Simulation summary

## ScTlSeS [#10], superlattice period 1 + 1
GGA-PBEsol results
mean distance from Se to its 3 nearest neighbours: 2.679 Å
mean distance from S to its 3 nearest neighbours: 2.602 Å

## AlVSe4 [P2/m]
PBE+D3(BJ) results
mean distance from Se to its 3 nearest neighbours: 2.504 Å

## Mn2S2TeSe [#10], superlattice period 2 + 2
rev-vdW-DF2 results
mean distance from Se to its 3 nearest neighbours: 2.472 Å
mean distance from Te to its 3 nearest neighbours: 2.646 Å

## SnPtSe2S2 [#8], superlattice period 1 + 1
rev-vdW-DF2 results
mean distance from Se to its 3 nearest neighbours: 2.613 Å
mean distance from S to its 3 nearest neighbours: 2.523 Å

## Li4TeSeO6 [#1], superlattice period 1 + 1
DFT-LDA results
mean distance from Se to its 3 nearest neighbours: 1.734 Å